compound & space group & case & theory & remark & result \\
\hline
unsupported 8-cation-layer slab model of the (0001) surface of α-Al$_2$O$_3$ (corundum, R$\bar{3}$c) & - & indexed on a 4.8 × 4.8 × 13.0 Å cell, with 1 HCl taken up on each face per 20 Å² cell & r²SCAN+rVV10 & not checked against measurements & average bond distance of surface chlorine coordinated by 1 cation 2.09 angstrom; mean q$_{Bader}$ of surface Cl bound to 1 cation -0.80 e; mean d(M–O_3c) at the surface 1.80 angstrom; mean net Bader charge of surface O coordinated to 3 metal atoms -1.66 e; mean surface M–(μ_3-OH) distance 1.96 angstrom; mean Bader charge q$_B$ of surface OH species shared by 3 metal centres -0.87 e \\
amorphous TiO$_2$ surface bearing 4.1 OH groups per nm² & - & reaction Hf(MeCp)2Me2 → Hf(MeCp)2Me* + Me* (Hf(MeCp)2Me2 = dimethylbis(methylcyclopentadienyl)hafnium), 1.46 nm² cell, gas at 10 Pa & transition-state theory on HSE06-D3(BJ)//r²SCAN+rVV10 & r2SCAN+rVV10 missed its lab check on sticking probabilities; a lower path may exist; one patch of a glass that a learned potential made; the path runs on past a lower product; the product can fall back, so it assumes a further step that takes 1 s; the saddle may be that of another motion; with estimated vibrations & base-10 logarithm of the per-site net rate in s⁻¹ at 150 °C, assuming no competing reactions -2.2; base-10 logarithm of the per-site net rate in s⁻¹ at 250 °C, assuming no competing reactions -2.7; base-10 logarithm of the per-site net rate in s⁻¹ at 350 °C, assuming no competing reactions -4.7; base-10 logarithm of the per-site net rate in s⁻¹ at 450 °C, assuming no competing reactions -6.2 \\
CrB-type yttrium monosilicide & Cmcm, #63 & - & TASK & not checked against measurements & spin-summed Fermi surface area 16.8 Å⁻²; average carrier speed at the Fermi level 5.73 ×10⁵ m/s; electronic density of states at the Fermi energy, N(E$_F$) 0.419 states/(eV atom) \\
unpassivated Mo(110) surface & - & reaction OH* → O* + H* (ligand's decomposition on a metal; following H2O → OH* + H), 1.12 nm² cell & rev-vdW-DF2//r²SCAN+rVV10 & - & energy barrier 0.65 eV; ΔE‡_rev 1.72 eV \\
aqueous-phase Si–O bond scission by HF + H$_3$O⁺ in the SiO$_2$ model cluster SiF$_3$-OSi(OH)$_2$F & - & 3 further explicit waters, etchant at 1 mol/L, its parts already together, associative path & ωB97M-V/SMD//B3LYP-D4 & this method missed its lab check; in ωB97M-V/SMD it lies below a neighboring minimum, so is no barrier from that side & relative Gibbs energy of the third transition state (hydrogen transfer, 25 °C, separated reactants = 0) 17.6 kJ/mol; ΔG$_{TS4}$ relative to the sum of the isolated reactants (Si-O scission, T = 25 °C) 29.2 kJ/mol \\
elementary step CH$_2$CH* + * → CH$_2$* + CH* on Ni(111) & - & - & harmonic transition-state theory on optB88-vdW//rev-vdW-DF2 & the same calculation in rev-vdW-DF2 missed its lab check on barriers & log10(k$_1$/s⁻¹), forward step, T = 200 °C 4.7; log10(k$_1$/s⁻¹), forward step, T = 300 °C 6.1; log10(k$_1$/s⁻¹), forward step, T = 400 °C 7.2; log10 of the backward rate constant in site⁻¹ s⁻¹ at 300 °C and unit coverages 5.9 \\
wet chemical oxidation of the Si-Ge bond in SiGe (cluster model SiH$_2$(OH)-Ge(SiH$_3$)$_3$) by aqueous H$_2$O$_2$ & - & 3 further explicit waters, etchant at 1 mol/L, multistep oxidation & ωB97M-V/C-PCM//B3LYP-D4 & this method missed its lab check; in ωB97M-V/SMD it lies below a neighboring minimum, so is no barrier from that side & free energy of TS1 (Si–O formation with H transfer) relative to the isolated reactants at 25 °C 73.3 kJ/mol; ΔG(TS2, 2 H transfers) vs. separated reactants at 25 °C 80.9 kJ/mol \\
NH$_2$/NH-terminated β-Si$_3$N$_4$(0001) with 6.0 NH$_2$ nm⁻² and 6.0 NH nm⁻² & - & O atom (in CO; bonded to C; accepting an H bond from N) of reacted CO (turned into CH2NO (with NH2 from the slab, on Si)), coverage 0.67 per nm² & r²SCAN ΔSCF on r²SCAN+rVV10 geometries & not checked against measurements; other products may be lower & initial-state component of the O 1s binding energy shift with respect to O bound to C in gaseous CO -4.54 eV \\